Formula; Space group; Case; Functional; Remark; Result
cubic IrPdCuGa; F-43m, No. 216; -; r²SCAN+SOC; -; "density of states N(E) averaged over approximately E_F ± 0.2 eV 0.348 states/eV per atom; mean Fermi velocity ⟨v_F⟩ 5.520 10⁵ m/s"
tetragonal IrPt4Ni5; P4/mmm, No. 123; -; HSE06; -; "density of states N(E) averaged over approximately E_F ± 0.2 eV 0.404 states/eV per atom; near-E_F spin polarization -32.96 %; largest local spin magnetic moment μ_spin 1.273 μB"
tetragonal ZrCoPt2(100) slab; I4/mmm, No. 139; 7.8 Å thick; PBEsol; -; "density of states N(E) averaged over approximately E_F ± 0.2 eV 0.920 states/eV per atom; near-E_F spin polarization -38.47 %; largest local spin magnetic moment μ_spin 1.789 μB"
tetragonal SrAu2Al2(100) slab; P4/nmm, No. 129; 4.4 Å thick; r2SCAN; doubtful; density of states N(E) averaged over approximately E_F ± 0.2 eV 0.499 states/eV per atom